Computed values

Calculations on a neutral Na interstitial in NaTi5Se8 in C2/m (28-atom cell) with MS0 yield a DOS within ~0.4 eV of EF of 0.594 states/eV per atom. With v2-sregTM, we obtain for a Cu-on-Mg substitution (Cu_Mg) in MgAlNO in Pca2_1 (1 in 8) a total spin magnetic moment of the cell of 0.995 μB and a maximum site-projected spin moment of 0.566 μB.